## rhombohedral NiFe (R-3m)
PBE results
DOS within ~0.2 eV of E_F: 0.897 states/eV per atom
average band velocity magnitude at E_F: 3.520 10⁵ m/s
spin polarization near the Fermi level: -61.79 %
largest on-site spin moment: 2.593 Bohr magnetons
lab value: Fe0.5Ni0.5 (alloy, Fm-3m): ordered moment = 2.54 μB (single crystal, for Fe, 300 K, disordered, neutron scattering)

## Ta3Nb2C5 (Immm), (010) surface, 8.9 Å film
PBEsol results
DOS within ~0.2 eV of E_F: 0.320 states/eV per atom

## face-centered cubic Pt, (110) surface, t_film = 4.2 Å
r2SCAN results
DOS within ~0.2 eV of E_F: 2.455 states/eV per atom

## cubic W (Im-3m), (110) surface, t_film = 11.2 Å
vdW-DF-cx results
DOS within ~0.2 eV of E_F: 0.709 states/eV per atom

## orthorhombic ZrPtGe2 (Pmn21), (100) surface, t_film = 8.2 Å
vdW-DF-cx results
DOS within ~0.2 eV of E_F: 0.535 states/eV per atom

## tetragonal CeFeSi (P4/nmm)
PBE results
remark: doubtful
DOS within ~0.2 eV of E_F: 1.419 states/eV per atom
spin polarization near the Fermi level: 50.01 %

## ZrWC2, (11-20) film, with a thickness of about 9 Å, orientation given in the ordered crystal's own axes
LDA results
DOS within ~0.2 eV of E_F: 0.549 states/eV per atom

## rhombohedral PbSiGe2 (R3m), (11-20) surface, t_film = 6.3 Å
LDA results
DOS within ~0.2 eV of E_F: 0.544 states/eV per atom

## NiZn, (110) film, about 12 Å thick, with Mn for the outermost Zn
LDA results
remark: doubtful
DOS within ~0.2 eV of E_F: 0.547 states/eV per atom

## monoclinic RhCoPt2 (C2/m), (010) surface, t_film = 5.4 Å
PBEsol results
DOS within ~0.2 eV of E_F: 1.685 states/eV per atom
spin polarization near the Fermi level: -21.80 %
largest on-site spin moment: 2.095 Bohr magnetons

## AuAg (R-3m), (11-20) surface, 7.2 Å film
PBEsol results
DOS within ~0.2 eV of E_F: 0.305 states/eV per atom

## Ra, (110) film, with a thickness of about 11 Å
PBEsol results
DOS within ~0.2 eV of E_F: 0.975 states/eV per atom

## tetragonal SrRu2As2 (I4/mmm)
PBEsol results
DOS within ~0.2 eV of E_F: 0.341 states/eV per atom

## SrMgScCd, (110) film, with a thickness of about 8 Å
PBEsol results
DOS within ~0.2 eV of E_F: 1.208 states/eV per atom

## zinc-blende GaBi (F-43m), (110) surface, t_film = 6.7 Å
r2SCAN+rVV10 results
DOS within ~0.2 eV of E_F: 0.125 states/eV per atom

## CoCu (R-3m)
r2SCAN results
DOS within ~0.2 eV of E_F: 0.522 states/eV per atom
average band velocity magnitude at E_F: 5.319 10⁵ m/s
spin polarization near the Fermi level: -47.69 %
largest on-site spin moment: 1.911 Bohr magnetons